First-principles data

## Rb2AgScF6 in Fm-3m
HSE06 hybrid DFT results
calculated band gap Eg: 5.2 eV

## Ga1 Rb1 Se2 in I-42d
HSE06 hybrid DFT results
calculated band gap Eg: 2.7 eV

## Al1 F6 K2 Rb1 in Fm-3m
HSE06 hybrid DFT results
calculated band gap Eg: 8.3 eV

## Cu1 Fe2 K1 O4 in P21
r2SCAN meta-GGA results
calculated band gap Eg: 1.7 eV

## Cl6 Mo1 Tl1 in Cm
HSE06 hybrid DFT results
calculated band gap Eg: 1.3 eV

## Ag2BrCl in R-3m
HSE06 hybrid DFT results
calculated band gap Eg: 2.2 eV

## Al1 K5 O4 in P-4m2, no spin
r2SCAN meta-GGA results
calculated band gap Eg: 2.4 eV

## In1 Mo2 O8 Rb1 in P-3m1
HSE06 hybrid DFT results
calculated band gap Eg: 5.8 eV